We ran RPBE//rev-vdW-DF2 on cyclo[C(CH2CH3)CH2CH2CH2CH2]* + * → cyclo[C(CH2CH3)CH2CH2CH2CH]* + H* on IrAl(110) (Al/Ir-terminated) and found that its activation energy from the adsorbed reactant is 0.56 eV.
We ran r2SCAN+rVV10 with HSE06 band edges on a Sb-on-Se substitution in α-As2Se3 (occupying 4e with 2 As neighbours at an average 2.45 Å) (remark: a charge may not be stable; this method missed its lab check) and found that its E(3+/+) - E_VBM is 0.05 eV and its E_CBM - E(3+/+) is 1.95 eV.